r2SCAN+rVV10 gives propene adsorbed on bare Cu(111) (coverage 1.14 per nm², intact) a d_min(C_ads-Cu_surf) of 2.23 Å and a largest-magnitude change in C-C bond length on adsorption (signed) of 0.043 Å.